DFT results

bare Rh(111), reaction MoCl4* → MoCl3* + Cl* (further dissociation; following MoCl5 → MoCl4* + Cl*; the grafted Mo is bonded to three Rh of the surface), 0.99 nm² cell / r2SCAN+rVV10 (remark: r2SCAN+rVV10's magnetism here may be an artefact) / Bader charge on the reacting Rh atom in the transition state 0.05 e / Bader charge on the reacting Mo atom in the transition state 1.41 e / Bader charge on the reacting Cl atom in the transition state -0.46 e